| Formula | Space group | Case | Functional | Remark | Substitutional energy [eV] |
|---|---|---|---|---|---|
| rhombohedral Hf3Zr4TaN8 | R-3m, No. 166 | sodium substituting for zirconium (site 1 of 2), site fraction 1/8 | DFT-HSE06 | - | 1.35 |
| Cs5KBi2 | P-6m2 | Rb substituting for K, 1 in 4 | PBEsol+D3(BJ) | doubtful: it includes the strain energy of another functional's geometry | 0.00 |
| tetragonal PuRu2Si2 | I4/mmm, No. 139 | scandium substituting for plutonium, site fraction 1/5 | DFT (LDA) | doubtful: it includes the strain energy of another functional's geometry | -0.45 |
| cubic La5Ru3Ga2 | I2_13, No. 199 | zinc substituting for gallium, site fraction 1/8 | DFT-r2SCAN | - | 0.61 |
| monoclinic Ta2W3C5 | Cm, No. 8 | vanadium substituting for tungsten (site 2 of 2), site fraction 1/9 | DFT-HSE06 | - | 0.39 |
| orthorhombic La5As4Sb | Immm, No. 71 | germanium substituting for arsenic (site 1 of 2), site fraction 1/12 | DFT-r2SCAN | - | 2.46 |
| triclinic Hf2Zr2N3 | P-1, No. 2 | oxygen substituting for nitrogen (next to 2 Hf and 4 Zr), site fraction 1/12 | DFT-r2SCAN | - | -1.34 |
| CaS2O6 | - | scandium substituting for calcium in a sheet, site fraction 1/4 | DFT-PBEsol | - | 2.33 |
| CsCl-type iron monosilicide | - | tin substituting for iron, site fraction 1/16 | DFT-r2SCAN | - | 7.30 |
| CsCl-type ruthenium monosilicide | - | vanadium substituting for ruthenium, site fraction 1/16 | DFT-PBEsol | doubtful | 1.20 |
| LaTaN2O | Pmc21 | Ca substituting for La (8-fold site), 1 in 8 | DFT-HSE06 | doubtful: it includes the strain energy of another functional's geometry | 3.10 |
| MoPtNi4 | F-43m | Zn substituting for Ni, 1 in 16 | r2SCAN+rVV10 | - | -0.10 |